Computed values

[r2SCAN+SOC] La2AgCu in #123, (110)-oriented surface, film thickness 7.9 Å: N(E) within ~0.2 eV of EF = 1.033 states/eV per atom
[DFT-HSE06] Ti4GeSi in #124, (101)-oriented surface, film thickness 7.7 Å: N(E) within ~0.2 eV of EF = 0.491 states/eV per atom
[AM05] Heusler HfNi2Ga, (110)-oriented surface, film thickness 8.5 Å: N(E) within ~0.2 eV of EF = 0.606 states/eV per atom
[DFT-HSE06] La2PTe in #160, (11-20)-oriented surface, film thickness 12.7 Å: N(E) within ~0.2 eV of EF = 0.376 states/eV per atom
[DFT-PBEsol] K2RuCl4Br2 in #139, (100)-oriented surface, film thickness 10.4 Å: N(E) within ~0.2 eV of EF = 0.644 states/eV per atom, DOS spin polarization near EF = -99.88 %, highest spin moment of any atom = 1.324 Bohr magnetons
[optB88-vdW] RuPt2 in #139, (001)-oriented surface, film thickness 5.8 Å (remark: doubtful): N(E) within ~0.2 eV of EF = 1.448 states/eV per atom
[r2SCAN+D3(BJ)-ATM] SrRu2SiP in #107, (100)-oriented surface, film thickness 8.2 Å: N(E) within ~0.2 eV of EF = 0.532 states/eV per atom
[DFT (LDA)] Fe2PtAl3 in #123, (110)-oriented surface, film thickness 8.2 Å: N(E) within ~0.2 eV of EF = 0.719 states/eV per atom, DOS spin polarization near EF = -49.82 %, highest spin moment of any atom = 1.803 Bohr magnetons
[DFT-PBEsol] Fe2Co3Ga in P-3m1, (10-10) surface, 6.9 Å film: N(E) within ~0.2 eV of EF = 0.735 states/eV per atom, highest spin moment of any atom = 2.919 Bohr magnetons
[r2SCAN+D3(BJ)-ATM] Ca2PtAu in #38, (010)-oriented surface, film thickness 7.8 Å: N(E) within ~0.2 eV of EF = 0.359 states/eV per atom
[DFT-HSE06] YRu2CP in #63, (100)-oriented surface, film thickness 5.6 Å: N(E) within ~0.2 eV of EF = 0.489 states/eV per atom
[r2SCAN+rVV10] Ti2ZrMoSe8 in #12, two-dimensional crystal, 2 layers thick: N(E) within ~0.2 eV of EF = 0.272 states/eV per atom, DOS spin polarization near EF = 72.32 %, highest spin moment of any atom = 1.597 Bohr magnetons
[r2SCAN+SOC] HfPd5Cu2 in #139: N(E) within ~0.2 eV of EF = 0.209 states/eV per atom
[DFT-PBEsol] CoPt4Ni4 in I4/mmm: N(E) within ~0.2 eV of EF = 1.446 states/eV per atom, DOS spin polarization near EF = -56.79 %, arithmetic mean of the Voigt and Reuss shear moduli = 95.61 GPa, VRH Young's modulus = 253.5 GPa, elastic stiffness c11 = 393.2 GPa, elastic stiffness c12 = 151.2 GPa
[r2SCAN+D3(BJ)-ATM] Ag5Cu3 in C2/m, (100) surface, 13.5 Å film: N(E) within ~0.2 eV of EF = 0.306 states/eV per atom
[MVS] YbTl3, thin film exposing the (111) face, thickness ≈ 8 Å, Pt substituted for the outermost Tl (remark: doubtful): N(E) within ~0.2 eV of EF = 0.399 states/eV per atom
[DFT-PBEsol] ScInAl in #187, (11-20)-oriented surface, film thickness 9.3 Å (remark: doubtful): N(E) within ~0.2 eV of EF = 0.637 states/eV per atom
[DFT (LDA)] AuSn2Sb in #166, (11-20)-oriented surface, film thickness 4.2 Å: N(E) within ~0.2 eV of EF = 0.500 states/eV per atom
[MS-PBEl] tetragonal CePdAl3, (100)-oriented surface, film thickness 6.4 Å: N(E) within ~0.2 eV of EF = 1.739 states/eV per atom
[optB88-vdW] Ta8Ni in I4/mmm, (110) surface, 20.2 Å film: N(E) within ~0.2 eV of EF = 1.006 states/eV per atom
[DFT-PBEsol] MgHf2Ni2 in P4/mbm, (100) surface, 14.4 Å film: N(E) within ~0.2 eV of EF = 0.772 states/eV per atom
[DFT-r2SCAN] YRuSn3 in #107: N(E) within ~0.2 eV of EF = 0.377 states/eV per atom
[DFT-r2SCAN] LaPd2Sn2 in #12, (010)-oriented surface, film thickness 10.2 Å: N(E) within ~0.2 eV of EF = 0.552 states/eV per atom
[DFT (LDA)] Ir4Co, thin film exposing the (0001) face, t_film ≈ 11 Å, surface ∥ parent {111}_cubic, outermost Ir → Ru: N(E) within ~0.2 eV of EF = 1.410 states/eV per atom, DOS spin polarization near EF = -2.44 %, highest spin moment of any atom = 1.230 Bohr magnetons
[DFT-PBEsol] Ca2ZnGa6 in #12, (110)-oriented surface, film thickness 20.1 Å: N(E) within ~0.2 eV of EF = 0.361 states/eV per atom
[v2-sregTM] YGa3Al2 in P-3m1, (11-20) surface, 11.3 Å film: N(E) within ~0.2 eV of EF = 0.518 states/eV per atom
[DFT-HSE06] Mo2C in R-3m, (11-20) surface, 10.4 Å film: N(E) within ~0.2 eV of EF = 0.577 states/eV per atom
[HSE03] Fe5PtPd3Ni in #99, (110)-oriented surface, film thickness 7.5 Å: N(E) within ~0.2 eV of EF = 0.373 states/eV per atom, DOS spin polarization near EF = -23.22 %, highest spin moment of any atom = 3.574 Bohr magnetons
[DFT-HSE06] Co4Pt5Ni in #123, (110)-oriented surface, film thickness 3.8 Å (remark: doubtful: the cells may be in different spin or electronic states, so their differences needn't come from the stated change): N(E) within ~0.2 eV of EF = 0.269 states/eV per atom, DOS spin polarization near EF = -27.39 %, highest spin moment of any atom = 2.596 Bohr magnetons
[DFT-PBEsol] CaPt2Ga2, (100) film, about 8 Å thick (on the ordered crystal's own axes): N(E) within ~0.2 eV of EF = 0.443 states/eV per atom
[r2SCAN+SOC] AgCu2GaS4 in #31, (110)-oriented surface, film thickness 9.7 Å: N(E) within ~0.2 eV of EF = 0.671 states/eV per atom
[mBEEF] ScZrTe in P4/nmm: N(E) within ~0.2 eV of EF = 0.655 states/eV per atom